Calculated properties

We ran transition-state theory on HSE06-D3(BJ)//r2SCAN+rVV10 on the reaction [C6H4FN]H* + Hf(NMe2)4 → [C6H4FN]Hf(NMe2)3* + HNMe2 (Hf(NMe2)4 = tetrakis(dimethylamido)hafnium) at a full inhibitor layer of FC6H4NH2 (bound by FC6H4NH2 + OH* → C6H5NF* + H2O; 3.3 per nm²) on a-HfO2 (6.7 OH/nm²) (supercell area 1.19 nm², p_gas = 10 Pa) (remark: not checked against measurements; an unconfirmed saddle; one patch of a glass that a learned potential made; other bonds change too; with estimated vibrations) and found that its base-10 logarithm of the per-site net rate in s⁻¹ at 150 °C, assuming no competing reactions is -14.6, its base-10 logarithm of the per-site net rate in s⁻¹ at 250 °C, assuming no competing reactions is -13.2 and its base-10 logarithm of the per-site net rate in s⁻¹ at 350 °C, assuming no competing reactions is -12.3.
When the reaction Ru(EtCp)2 → C14H17Ru* + H* (by C-H scission; Ru(EtCp)2 = bis(ethylcyclopentadienyl)ruthenium) at a full inhibitor layer of FC6H4NH2 (bound by FC6H4NH2 → C6H5NF* + ½ H2; 2.5 per nm²) on bare Ru(0001) (1.57 nm² cell, gas at 10 Pa) is calculated with transition-state theory on rev-vdW-DF2//r2SCAN+rVV10 (remark: not checked against measurements; assumes that the H is carried off; with estimated vibrations), the base-10 logarithm of the per-site net rate in s⁻¹ at 150 °C, assuming no competing reactions is -6.2, the base-10 logarithm of the per-site net rate in s⁻¹ at 250 °C, assuming no competing reactions is -5.4 and the base-10 logarithm of the per-site net rate in s⁻¹ at 350 °C, assuming no competing reactions is -4.7.
We ran transition-state theory on HSE06-D3(BJ)//r2SCAN+rVV10 on the reaction Mo(PhEt)2 → Mo(PhEt)* + PhEt (Mo(PhEt)2 = bis(ethylbenzene)molybdenum) on amorphous Si3N4 surface with 4.3 F atoms and 4.3 NH groups per nm² (supercell area 1.16 nm², p_gas = 10 Pa) (remark: r2SCAN+rVV10 missed its lab check on sticking probabilities; a lower path may exist; a structure isn't fully relaxed; an upper limit; crowded by its periodic images; from a constrained structure, not a true saddle; its edge-sharing tetrahedra may be unusually reactive; one patch of a glass that a learned potential made; the slab has a lower form; with estimated vibrations) and found that its base-10 logarithm of the per-site net rate in s⁻¹ at 150 °C, assuming no competing reactions is -15.6, its base-10 logarithm of the per-site net rate in s⁻¹ at 250 °C, assuming no competing reactions is -13.2, its base-10 logarithm of the per-site net rate in s⁻¹ at 350 °C, assuming no competing reactions is -11.5 and its base-10 logarithm of the per-site net rate in s⁻¹ at 450 °C, assuming no competing reactions is -10.3.
When the reaction C4H10O3P* + H2O → BuPO3H2 + OH* at a full inhibitor layer of butylphosphonic acid (bound by BuPO3H2 + H* → PC4H10O3* + H2; 5.1 per nm²) on dimerized Si(100)-(2×1) surface saturated with one H atom per dimer atom (supercell area 1.18 nm², p_gas = 10 Pa) is calculated with transition-state theory on ωB97M-V//r2SCAN+rVV10 (remark: r2SCAN+rVV10 missed its lab check on layers' densities and losses), the base-10 logarithm of the per-site net rate in s⁻¹ at 150 °C, assuming no competing reactions is -8.6, the base-10 logarithm of the per-site net rate in s⁻¹ at 250 °C, assuming no competing reactions is -7.0, the base-10 logarithm of the per-site net rate in s⁻¹ at 350 °C, assuming no competing reactions is -5.8 and the base-10 logarithm of the per-site net rate in s⁻¹ at 450 °C, assuming no competing reactions is -5.0.
When the reaction [C6H5O3P]H* + MoCl5 → [C6H5O3P]MoCl4* + HCl at a full inhibitor layer of phenylphosphonic acid (bound by PhPO3H2 + OH* → PC6H6O3* + H2O; 3.6 per nm²) on a-Al2O3 (7.2 OH/nm²) (supercell area 1.11 nm², p_gas = 10 Pa) is calculated with transition-state theory on r2SCAN+rVV10 (remark: not checked against measurements; a chelated product may be lower; one patch of a glass that a learned potential made; the slab has a lower form; with estimated vibrations), the base-10 logarithm of the per-site net rate in s⁻¹ at 250 °C, assuming no competing reactions is -13.7, the base-10 logarithm of the per-site net rate in s⁻¹ at 400 °C, assuming no competing reactions is -11.2 and the base-10 logarithm of the per-site net rate in s⁻¹ at 550 °C, assuming no competing reactions is -9.6.
We ran transition-state theory on rev-vdW-DF2//r2SCAN+rVV10 on the reaction [C5H4N]* + Ru(tmm)(CO)3 → [C5H4N]Ru(tmm)(CO)2* + CO (Ru(tmm)(CO)3 = tricarbonyl(trimethylenemethane)ruthenium) at a full inhibitor layer of pyridine (bound by pyridine → C5H4N* + ½ H2; 4.7 per nm²), less one molecule per cell, on clean (111) facet of Cu (supercell area 1.48 nm², p_gas = 10 Pa) (remark: not checked against measurements; from a constrained structure, not a true saddle; the final products' energy is unknown; with estimated vibrations) and found that its base-10 logarithm of the per-site net rate in s⁻¹ at 150 °C, assuming no competing reactions is -34.2, its base-10 logarithm of the per-site net rate in s⁻¹ at 250 °C, assuming no competing reactions is -27.9 and its base-10 logarithm of the per-site net rate in s⁻¹ at 350 °C, assuming no competing reactions is -23.6.
We ran transition-state theory on r2SCAN+rVV10 on the reaction [C4H9S]* + AlHMe2 → Me* + [C4H9S]AlHMe (AlHMe2 = hydridodimethylaluminium) at a full inhibitor layer of butanethiol (bound by BuSH → C4H9S* + ½ H2; 5.6 per nm²) on bare TiN(100) slab (supercell area 1.78 nm², p_gas = 10 Pa) (remark: not checked against measurements; from a constrained structure, not a true saddle; in the adsorbed product the ligand only bridges to the surface; its electronic state is in doubt; other bonds change too; the reference layer relaxed to a lower form; the top may be a constrained point on the way into the layer; with estimated vibrations) and found that its base-10 logarithm of the per-site net rate in s⁻¹ at 150 °C, assuming no competing reactions is -11.1, its base-10 logarithm of the per-site net rate in s⁻¹ at 250 °C, assuming no competing reactions is -8.9 and its base-10 logarithm of the per-site net rate in s⁻¹ at 350 °C, assuming no competing reactions is -7.4.
When the reaction O-H* + Hf(NMe2)4 → O-Hf(NMe2)3* + HNMe2 (Hf(NMe2)4 = tetrakis(dimethylamido)hafnium) at a full inhibitor layer of (dimethylamino)dimethyl(octyl)silane (bound by SiMe2(nOct)(NMe2) + H* → SiC10H23* + C2H7N; 2.8 per nm²), less one molecule per cell, on a-SiO2 (4.1 OH/nm²) (supercell area 1.45 nm², p_gas = 10 Pa) is calculated with transition-state theory on ωB97M-V//r2SCAN+rVV10 (remark: not checked against measurements; one patch of a glass that a learned potential made; the reference layer relaxed to a lower form; the slab has a lower form; with estimated vibrations), the base-10 logarithm of the per-site net rate in s⁻¹ at 150 °C, assuming no competing reactions is -2.5, the base-10 logarithm of the per-site net rate in s⁻¹ at 250 °C, assuming no competing reactions is -3.2 and the base-10 logarithm of the per-site net rate in s⁻¹ at 350 °C, assuming no competing reactions is -3.7.
When the reaction [C2H5O]* + HfCl4 → Cl* + [C2H5O]HfCl3 at a full inhibitor layer of ethanol (bound by EtOH → C2H5O* + ½ H2; 7.8 per nm²) on clean c-TaN(100), distorted (supercell area 1.54 nm², p_gas = 10 Pa) is calculated with transition-state theory on r2SCAN+rVV10 (remark: not checked against measurements; a structure isn't fully relaxed; from a constrained structure, not a true saddle; its electronic state is in doubt; the final products' energy is unknown; the ideal slab's distortion is peculiar to this cell; with estimated vibrations), the base-10 logarithm of the per-site net rate in s⁻¹ at 150 °C, assuming no competing reactions is -54.3, the base-10 logarithm of the per-site net rate in s⁻¹ at 250 °C, assuming no competing reactions is -44.1 and the base-10 logarithm of the per-site net rate in s⁻¹ at 350 °C, assuming no competing reactions is -37.2.
When the reaction C6H11O* + H2O → C6H12O + OH* at a full inhibitor layer of 3-hexyne (bound by hexyne + H* → C6H11*; 2.7 per nm²) on model native oxide of W: a-WO3, 4.1 OH nm⁻² (supercell area 1.46 nm², p_gas = 10 Pa) is calculated with transition-state theory on HSE06-D3(BJ)//r2SCAN+rVV10 (remark: r2SCAN+rVV10 missed its lab check on layers' densities and losses; one patch of a glass that a learned potential made; the loss may only thin the layer), the base-10 logarithm of the per-site net rate in s⁻¹ at 150 °C, assuming no competing reactions is -15.1, the base-10 logarithm of the per-site net rate in s⁻¹ at 250 °C, assuming no competing reactions is -12.2, the base-10 logarithm of the per-site net rate in s⁻¹ at 350 °C, assuming no competing reactions is -10.2 and the base-10 logarithm of the per-site net rate in s⁻¹ at 450 °C, assuming no competing reactions is -8.7.
We ran transition-state theory on rev-vdW-DF2//r2SCAN+rVV10 on the reaction W(CO)6 → W(CO)5* + CO* at a full inhibitor layer of butanethiol (bound by BuSH → C4H9S* + ½ H2; 6.1 per nm²), less one molecule per cell, on clean (110) facet of W (supercell area 1.48 nm², p_gas = 10 Pa) (remark: not checked against measurements; a structure isn't fully relaxed; an upper limit; from a constrained structure, not a true saddle; the final products' energy is unknown; the reference layer relaxed to a lower form; the top may be a constrained point on the way into the layer; the true top may be higher; with estimated vibrations) and found that its base-10 logarithm of the per-site net rate in s⁻¹ at 150 °C, assuming no competing reactions is -30.2, its base-10 logarithm of the per-site net rate in s⁻¹ at 250 °C, assuming no competing reactions is -24.6 and its base-10 logarithm of the per-site net rate in s⁻¹ at 350 °C, assuming no competing reactions is -20.7.
When the reaction Ru(tmm)(CO)3 → C7H5O3Ru* + H* (by C-H scission, on the surface's metal atoms; Ru(tmm)(CO)3 = tricarbonyl(trimethylenemethane)ruthenium) on (110)-oriented Mo with a (2×1) superstructure of O in threefold hollows (one O per two surface Mo atoms) (supercell area 1.12 nm², p_gas = 10 Pa) is calculated with transition-state theory on rev-vdW-DF2//r2SCAN+rVV10 (remark: this method missed its lab check on sticking probabilities; a lower, reacted state exists; assumes that the H is carried off; the saddle may be that of another motion), the base-10 logarithm of the per-site net rate in s⁻¹ at 150 °C, assuming no competing reactions is -3.9, the base-10 logarithm of the per-site net rate in s⁻¹ at 250 °C, assuming no competing reactions is -3.3, the base-10 logarithm of the per-site net rate in s⁻¹ at 350 °C, assuming no competing reactions is -2.9 and the base-10 logarithm of the per-site net rate in s⁻¹ at 450 °C, assuming no competing reactions is -2.6.
When the reaction O-H* + Ru(cymene)(chd) → O-Ru(cymene)(chd·H)* (Ru(cymene)(chd) = (1,3-cyclohexadiene)(p-cymene)ruthenium) on hydroxylated monoclinic ZrO2 (-111) surface with a bridging OH density of 4.5 nm⁻² (supercell area 1.33 nm², p_gas = 10 Pa) is calculated with transition-state theory on optB88-vdW//r2SCAN+rVV10 (remark: r2SCAN+rVV10 missed its lab check on sticking probabilities; a lower path may exist; the product can fall back, so it assumes a further step that takes 1 s; the saddle may be that of another motion; with estimated vibrations), the base-10 logarithm of the per-site net rate in s⁻¹ at 150 °C, assuming no competing reactions is -11.2, the base-10 logarithm of the per-site net rate in s⁻¹ at 250 °C, assuming no competing reactions is -11.9, the base-10 logarithm of the per-site net rate in s⁻¹ at 350 °C, assuming no competing reactions is -12.5 and the base-10 logarithm of the per-site net rate in s⁻¹ at 450 °C, assuming no competing reactions is -12.8.